DFT results

r2SCAN run on K₂S₃O₆ (potassium trithionate) in Pnma, #62 finished: hole mass (along b) = 2.3 m_e, hole mass (along c) = 27 m_e
r2SCAN run on ScTiSb in P4/nmm, #129 finished: volume = 21.0 Å³/atom